{"formula": "quartz (SiO2)", "sg": "P3221, #154", "case": "defect pair of substitutional F on the O site and substitutional Hf on the Si site, charge 0, spin 1/2, about C1 symmetry, nucleus: O with 1 Si at 1.60 Å and 1 Hf at 1.91 Å, 4.58 Å from the atom with the most spin", "xc": "DD-PBE0 on HSE06 geometries", "remark": "this charge is never the stable one", "isotropic hyperfine interaction with the oxygen-17 nucleus [MHz]": -16.0, "axial component of the ¹⁷O hyperfine tensor, (A∥ − A_iso)/2 [MHz]": -2.96, "¹⁷O NQCC [MHz]": -3.04, "net unpaired spin inside the atomic Voronoi polyhedron [electrons]": 0.016}
{"formula": "a-InZnO (In:Zn = 2:1)", "case": "In atom (neighbours O at 2.06, 2.07, 2.14, 2.19 and 2.23 Å; nearest metal Zn at 3.04 Å; 2.48 Å from the defect) at an O vacancy (charge +2; the missing O was bonded to 3 In; nearest metals In at 2.0 Å, In at 2.5 Å, In at 3.4 Å, In at 3.5 Å and In at 3.7 Å)", "xc": "LAK on r²SCAN geometries", "remark": "such values missed their lab check, which had only other elements; a learned potential made the glass", "¹¹⁵In C_Q [MHz]": 215, "quadrupole asymmetry parameter η": 0.83}
{"formula": "a-InGaO (In:Ga = 3:1)", "case": "O atom (bonded to 2 In and 1 Ga at 1.90 to 2.14 Å), quenched sample no. 8, free of defects", "xc": "r2SCAN", "remark": "such values missed their lab check; a learned potential made the glass", "¹⁷O QCC (C_Q) [MHz]": 4.35, "quadrupole asymmetry parameter η": 0.31}
{"formula": "gas-phase dissociative electron attachment e⁻ + AsMe2(SiMe3) → AsMe2⁻ + SiMe3", "xc": "PBE0-D3(BJ)//ωB97X-D3(BJ)", "remark": "not checked against measurements", "thermochemical onset at 0 K [eV]": 2.20}
{"formula": "Al1 Ir1", "sg": "Pm-3m, #221", "case": "vacancy-mediated migration of Ru, Ir-site substitutional–vacancy pair, vacancy also on the Ir site", "xc": "PBEsol on r²SCAN geometries", "remark": "not checked against measurements; an upper bound; activation energies built on it missed their lab check", "migration barrier in all three dimensions [eV]": 5.12, "energy of the highest solute–vacancy exchange transition state above the lowest-energy solute–vacancy pair [eV]": 5.12}
{"formula": "bimolecular gas-phase exchange SnH2Cl2 + SiH4 → SnH3Cl + SiH3Cl", "xc": "ωB97M-V//ωB97X-D3(BJ)", "remark": "not checked against measurements", "reaction enthalpy ΔHr (298 K) [kJ mol⁻¹]": -4.3, "ΔrG(100 °C, 1 bar) [kJ mol⁻¹]": -7.5, "ΔrG(200 °C, 1 bar) [kJ mol⁻¹]": -8.5, "ΔrG(300 °C, 1 bar) [kJ mol⁻¹]": -9.5, "ΔrG(400 °C, 1 bar) [kJ mol⁻¹]": -10.5}
{"formula": "V_S–NH complex near the a-HfO2/monolayer MoS2 interface", "case": "distance to interface 1 = 1.5 Å, in 1L-MoS2", "xc": "HSE06+D3(BJ)", "remark": "one site in one model; the passivant doesn't stay bonded at the defect; includes a wider rearrangement of the stack; not checked against measurements", "passivation reaction energy (negative if exothermic) exchanging atoms with N2 molecules and H2 molecules (Fermi level at mid-gap of monolayer MoS2) [eV]": -3.34, "passivation reaction energy (negative if exothermic) from NH3, releasing H2 (Fermi level at mid-gap of monolayer MoS2) [eV]": -2.22}
{"formula": "amorphous HfO2 film on amorphous Al2O3", "case": "interstitial H (charge +1; 1.9 Å into the amorphous HfO2 from the interface; nearest its centre are H at 0.0 Å, O at 1.0 Å and O at 1.9 Å) in a stack", "xc": "PBEsol on HSE06 geometries", "remark": "atoms' shifts narrowly missed their lab check; one small model of the interface; includes a wider rearrangement of the stack", "initial-state O 1s binding energy shift due to the defect, for a single atom 1.0 Å from the defect centre [eV]": 0.79, "initial-state O 1s binding energy shift due to the defect, for a single atom 1.9 Å from the defect centre [eV]": 0.33, "initial-state O 1s binding energy shift due to the defect, for a single atom 2.5 Å from the defect centre [eV]": -0.25, "defect-induced Hf 4f BE shift without final-state effects (one atom 2.7 Å from the defect center, lower signed value of the 2 site types there) [eV]": 0.17, "initial-state Hf 4f core-electron binding energy shift (ΔCEBE) induced by the defect on one atom lying 2.7 Å from its centre, the higher in value of 2 classes at that radius [eV]": 0.48, "defect-induced O 1s BE shift without final-state effects (one atom 2.8 Å from the defect center, lower signed value of the 2 site types there) [eV]": -0.27}
{"formula": "NH-terminated TiN(111) (1 ML of NH on the sites of the next N layer)", "case": "Ga atom (in C2H6Ga; bonded to 2 C, and to 2 N of the surface) of the adsorbed product of the step N-H* + GaMe3 → N-GaMe2* + CH4, coverage 1.08 × 10¹⁴ cm⁻²", "xc": "RPBE ΔSCF on r²SCAN+rVV10 geometries", "remark": "not checked against measurements; an idealized termination; the product may have lower forms; the hole is probably overscreened in this small cell", "work-function-corrected Ga 2p3/2 core-level shift relative to Ga bonded to 3 C in gaseous GaMe3 (adsorbate-free surface Φ added) [eV]": -3.66}
{"formula": "gaseous SnH3(NMe2)", "case": "name: (dimethylamido)trihydridotin", "xc": "binary-encounter-Bethe (BEB) theory on Hartree-Fock orbitals with an ωB97M-V threshold", "remark": "this method missed its lab check", "peak total electron-impact ionisation cross-section [Å²]": 12.9}
{"formula": "indium-doped GaSb (F-43m) with a dopant concentration of 5.5×10²⁰ atoms/cm³ (3.12% of the gallium replaced)", "case": "periodically repeated neutral impurity, at the pure host's r2SCAN+rVV10 lattice constants, SOC not included", "xc": "r2SCAN", "remark": "not checked against measurements", "VBM energy of the doped crystal relative to the pristine VBM, after alignment at the host cores [eV]": 0.011, "band-unfolding weight of the VBM state [%]": 99, "In character of the VBM [%]": 0.9, "dopant-induced CB edge shift (host-core reference) [eV]": 0.028, "CBM spectral weight [%]": 98, "fraction of the conduction band edge state on indium [%]": 0.6}
{"formula": "fully passivated Ge(100)-2×1 with one OH on each dimer atom along one side of the row and one H on each along the other", "case": "band of the Ge-O stretch of OH bonded to Ge (4 modes per cell) at the reacting site before the step O-H* + HfCl4 → O-HfCl3* + HCl, in-plane cell area of 1.3 nm²", "xc": "PBEsol", "remark": "not checked against measurements", "absolute IR intensity A per cell (E-field perpendicular to the surface) [km/mol]": 93}
{"formula": "O-site N with added H close to the a-Al2O3/a-InGaZnO4 interface", "case": "6.5 Å into the a-InGaZnO4 from interface 1", "xc": "r2SCAN", "remark": "one site in one model; the glass itself may hold the carrier; the passivant doesn't stay bonded at the defect; includes a wider rearrangement of the stack; an unsure charge correction; its depth differs with its charge; the same calculation in HSE06 missed its lab check", "Et − Ev (+6/+3), a-InGaZnO4 [eV]": 1.08}
{"formula": "TiN/Al0.67Sc0.33N/TiN stack in short circuit ((0001)-oriented wurtzite film, Ti-terminated (111) electrodes)", "case": "d = 8 cation planes, chain-ordered alloy, rock-salt TiN strained to the film, ideal abrupt interfaces, one domain, Nb for the metal of the first electrode plane at the top interface, polarized toward the top interface", "xc": "r²SCAN+rVV10", "remark": "not checked against measurements; the electrode is strained by up to 5.6%", "out-of-plane electric field in the film (negative when opposite to the polarization) [MV/cm]": 5.4}
{"formula": "β-Si3N4(0001) with 6.0 F and 6.0 NH per nm²", "case": "etch step (*N)2(*NH)SiF + CF4(g) → (*N)2SiF2 + *NH(CF3) (CF4 breaking the Si-N back bond (to *NH)), 1.50 nm² cell", "xc": "transition-state theory on rev-vdW-DF2//r²SCAN+rVV10", "remark": "r2SCAN+rVV10 missed its lab check on barriers; a structure isn't fully relaxed", "log₁₀ of the barrier-crossing rate (s⁻¹ per free site) from the gas phase at 25 °C and 1 Torr": -67.0, "log₁₀ of the barrier-crossing rate (s⁻¹ per free site) from the gas phase at 250 °C and 1 Torr": -37.5, "log₁₀ of the barrier-crossing rate (s⁻¹ per free site) from the gas phase at 600 °C and 1 Torr": -21.7, "decadic logarithm of the barrier-crossing rate constant in s⁻¹ from the adsorbed state at 25 °C": -59.5, "decadic logarithm of the barrier-crossing rate constant in s⁻¹ from the adsorbed state at 250 °C": -29.1}
{"formula": "reaction [Al(C2H4NO2)2(H2O)2]⁺ + C2H4NO2⁻ ⇌ [Al(C2H4NO2)3] + 2 H2O in aqueous solution", "case": "ligand, in any protonation state: glycinate", "xc": "PBE0-D3(BJ)/SMD//B3LYP-D4 with 12 explicit outer waters", "remark": "the same calculation in ωB97M-V/SMD missed its lab check; the method's mean absolute error on like measurements is 3.3 log units", "lg K for complex formation at 25 °C": 4.2}
{"formula": "Si(OH)F2-CH2SiH3 Si-C bond oxidation by aqueous H2SO5, cluster model of SiC or SiCO", "case": "3 additional explicit water molecules, 1 M preassociated etchant, stepwise oxidation", "xc": "PBE0-D3(BJ)/SMD//B3LYP-D4", "remark": "this method missed its lab check", "free energy of activation ΔG_act (25 °C, max. rise from reactants or any prior minimum) [kJ mol⁻¹]": 118.7, "common logarithm of the transition-state theory (TST) rate per bond per second with 1 molar pre-associated etchant at 25 °C": -8.0}
{"formula": "AlAs", "sg": "F-43m", "case": "recoiling Al atom, bonded to 4 As, 144-atom cell at 0 K, kicked along [0.34 0.92 -1], 49° from pointing at a bonded neighbour, on a line that passes 1.0 Å from the Al atom 3.9 Å ahead, one trajectory after a recoil of 9.95 eV", "xc": "r²SCAN molecular dynamics", "PKA displacement magnitude Δr(t = 407.08 fs) [Å]": 4.81, "PKA displacement magnitude Δr(t = 606.74 fs) [Å]": 5.07}
{"formula": "SiH3Cl(ads) → SiH2Cl(ads) + H(ads) on MoSi2(112) (tetragonal, Si termination, Mo precoverage 19.4 nm⁻²)", "case": "in-plane cell area 1.24 nm²", "xc": "harmonic transition-state theory on rev-vdW-DF2", "remark": "this method missed its lab check on clean surfaces' barriers; the path may rise further; only an estimate, as no saddle converged", "log10 of the reaction probability per incident gas molecule at 300 °C": 0.0}
{"formula": "adsorbate-free Cu(111)", "case": "band of the rock of CH3 bonded to N (the highest in wavenumber of 3 such; one mode per cell) at the reacting site after the step SiMe3(NMe2) → SiMe3* + NMe2*, in-plane cell area of 0.9 nm²", "xc": "r²SCAN+rVV10", "remark": "such values missed their lab check in r2SCAN+rVV10; the product may have lower forms", "ν̃_harm [cm⁻¹]": 1212, "harmonic band position after H → D exchange [cm⁻¹]": 1056}
{"formula": "amorphous InGaZnO4 of low density (5.53 g/cm³)", "case": "In atom (bonded to 6 O; 2.71 Å from the defect) at interstitial H (charge +1; as a hydroxyl; nearest metals In at 2.7 Å, In at 2.8 Å, In at 3.0 Å, Ga at 3.2 Å and Ga at 3.3 Å)", "xc": "HSE06 on r²SCAN geometries", "remark": "such values missed their lab check, which had only other elements; a learned potential made the glass; includes a lasting rearrangement of the glass; the sign means little, as η is near 1", "¹¹⁵In C_Q [MHz]": -211}
{"formula": "N on Ge's site with added H near the interface of GeO2 on Ge(001)", "case": "4.0 Å into the Ge from interface 1", "xc": "r2SCAN", "remark": "one site in one model; not checked against measurements", "E_bind (EF at Ge VBM, relative to interstitial H at 6.3 Å depth in Ge, positive = bound) [eV]": 2.08, "binding energy relative to interstitial H at a depth of 6.3 Å in the Ge (positive if bound) with the Fermi level at Ge midgap [eV]": 2.08, "binding energy EB in the n-type limit (EF at the Ge CBM, reference: H interstitial 6.3 Å into the Ge, positive means bound) [eV]": 1.88}
{"formula": "gas-phase dissociative electron attachment e⁻ + Ti(GeH3)(NMe2)3 → Ti(GeH3)(NMe2)2 + NMe2⁻", "xc": "B2GP-PLYP-D3(BJ)//ωB97X-D3(BJ)", "remark": "not checked against measurements", "thermochemical onset at 0 K [eV]": 3.44}
{"formula": "single Ir adatom at an A step (with a square microfacet) of Pd(111)", "xc": "transition-state theory on r²SCAN+rVV10 with PBEsol's prefactor", "remark": "this method missed its lab check on barriers; the adatom is metastable, as it's lower once it enters or rearranges the surface; functionals disagree on its spin; the slab's magnetism may be an artefact", "ledge-diffusion hop rate per path along the step bottom at 25 °C [s⁻¹]": 2.6, "ledge-diffusion hop rate per path along the step bottom at 100 °C [s⁻¹]": 710, "ledge-diffusion hop rate per path along the step bottom at 250 °C [s⁻¹]": 420000, "ledge-diffusion hop rate per path along the step bottom at 400 °C [s⁻¹]": 1.4e+07}